Formula & Space group & Case & Functional & Remark & Result \\
\hline
reaction Al(Me-amd)* → Al* + Me-amd* on Al-terminated θ-CuAl2(001) precovered with 10.9 Al per nm² & - & 1.46 nm² cell, Me-amd: N,N'-dimethylacetamidinate & r2SCAN+rVV10//rev-vdW-DF2 & the same calculation in rev-vdW-DF2 missed its lab check on clean surfaces' barriers; the surface itself rearranges; the saddle has no imaginary mode on a rigid slab & activation energy from the adsorbed reactant 0.63 eV \\
surface vacancy V_Au on Al/Au-terminated AuAl(10-1) (P21/m structure) & - & ideal bulk cut, most stable termination, unit cell with β = 92° & GGA-PBEsol & not checked against measurements; this ideal face wouldn't be stable in equilibrium & effective formation energy at 300 °C relative to the stoichiometric bulk crystal 0.52 eV \\
a shorted capacitor of tetragonal (P4mm) PbTiO3 (001) between RuO2-ended SrRuO3(001) electrodes & - & 21 cation planes thick, ending in PbO, cubic perovskite SrRuO3 strained to fit the film, abrupt single-domain model, planes counted from the interface that the polarization points away from & r2SCAN+rVV10 & not checked against measurements & average cation Bader charge in cation layer 1 1.46 e; average cation Bader charge in cation layer 2 2.30 e; average cation Bader charge in cation layer 3 1.43 e; average cation Bader charge in cation layer 4 2.30 e; average cation Bader charge in cation layer 5 1.43 e; average cation Bader charge in cation layer 6 2.30 e \\
Si(100)-(2×1) with Cl-Si-Si-Cl surface dimers (one Cl per dimer atom) & - & AsH3 adsorbed, 1.18 nm² supercell & optB88-vdW//r2SCAN+rVV10 & not checked against measurements & energy of molecular adsorption, with negative values meaning bound -0.20 eV \\
GaN, layered hexagonal, buckling suppressed by constraint, Lu dopant on 16.7% of cation sites & - & pinned to the wurtzite polymorph's (0001) surface mesh, biaxial in-plane strain of -3%, cation disorder from a single Ga40Lu8N48 SQS & r2SCAN+rVV10 & - & CN_eff(Ga) 3.2; average bond length of Ga 1.857 Å; CN_eff(Lu) 4.0; average bond length of Lu 2.157 Å; CN_eff(N) 3.0; average bond length of N 1.878 Å \\
ligand-loss step Al(N(CH3)2)F_ads → AlF_ads + N(CH3)2_ads on the Al/Co-terminated CoAl(110) slab & - & - & RPBE//rev-vdW-DF2 & - & activation energy from the adsorbed reactant 0.70 eV \\
the aqueous reaction SiF(OSiH3)3 + NH2OH → SiF(ONH2)(OSiH3)2 + SiH3(OH) & - & undissociated molecules at 1 mol/L in pure water, no explicit solvent & r2SCAN-D4/SMD//B3LYP-D4 & checked against only a few measurements & change in Gibbs energy on reaction at 25 °C 18.4 kJ/mol \\
tetragonal GeSi3 & P-4m2, #115 & boron atom occupying a germanium lattice site, atomically ordered alloy, growth limit most favourable to defect formation, boron and germanium chemical potentials of -0.06 and 0 eV, respectively, measured from the elements & r2SCAN with HSE06 band edges + a hydrogenic model with r2SCAN's band mass & not checked against measurements & ΔE_f(q = 0) with the Fermi energy at the VBM 1.12 eV \\
(101) face of alpha-cristobalite SiO2 carrying 4.9 hydroxyls per square nanometre as single silanols & - & C atom (in C9H24HfN3O3; bonded to 2 H, N and C; one of 2 alike) of the adsorbed product of the step O-Hf(NEtMe)3* + O3 → O-Hf(NEtMe)2(NMeCHMe-OOOH)* (earlier: Hf(NEtMe)4 binds at O-H and loses NEtMe as HNEtMe), surface concentration Γ = 0.61 nm⁻² & HSE06 ΔSCF on r2SCAN+rVV10 geometries & not checked against measurements; the product may have lower forms & XPS chemical shift of C 1s vs. C bonded to 2 H, N and C in Hf(NEtMe)4(g) -0.09 eV \\
an As dangling bond (backed by three Ga) near the interface of HfO2 on GaAs(110) & - & 1.2 Å into the GaAs from interface 2, the lower (110) face of GaAs against HfO2, total charge +1, reaction: As-H + H in a bond of the channel → bare As + H2 & r²SCAN & one path at one site in one model; the bonds that change differ from those named; the H2 is bound to the site; the end is hardly a minimum; the products have a lower arrangement; a lower spin state wasn't relaxed; only H's modes are counted, with one too many at the saddle; not checked against measurements & zero-point energy of the transition state minus that of the reactant state, with hydrogen -0.051 eV; zero-point energy contribution to the forward reaction barrier for deuterium -0.036 eV; ΔE_ZPE,rev (H) -0.029 eV; zero-point energy correction to the reverse barrier for deuterium -0.020 eV; ZPE correction to the reaction energy (H) -0.022 eV; change in reaction energy due to zero-point energy, deuterated -0.016 eV \\
O vacancy near the SiO2/GaN interface, polar faces of GaN & - & 5.9 Å into amorphous SiO2 from interface 2 (N face, (000-1), of GaN), site bonded to 2 Si & HSE & one site in one model & M_tot (spin) for charge state +1 1 μ_B; d(Si–Si), shortest across the vacancy in the +1 charge state 5.69 Å; max. Hirshfeld spin per atom (Si, q = +1) 0.67 μ_B \\
rhombohedral lithium metatantalate & R3c, #161 & structure type LiNbO3, tensile axis ∥ [10-1-1], other σ_ij = 0 & r²SCAN & - & relative change in volume ΔV/V_0 under 1% tensile strain 0.5 %; relative change in volume ΔV/V_0 under 2.5% tensile strain 1.3 %; relative change in volume ΔV/V_0 under 5% tensile strain 2.7 %; relative change in volume ΔV/V_0 under 6.2% tensile strain 3.5 %; relative change in volume ΔV/V_0 under 7.5% tensile strain 4.3 %; relative change in volume ΔV/V_0 under 8.8% tensile strain 5.2 % \\